rev-vdW-DF2 gives the band of the Si-O stretch of OH bonded to Hf and Si (one mode per cell) at the reacting site after the step Si-O-H* + HfCl4 → Si-O-HfCl3* + HCl (earlier: SiCl4 binds at O-H and loses Cl as HCl, then H2O replaces the grafted group's Cl with OH, releasing HCl (three times)) on α-cristobalite SiO2(101) with 4.9 single silanols per nm² (1.6 nm² cell) (remark: not checked against measurements; the product may have lower forms) an infrared intensity (per cell, field normal to the surface) of 66 km/mol.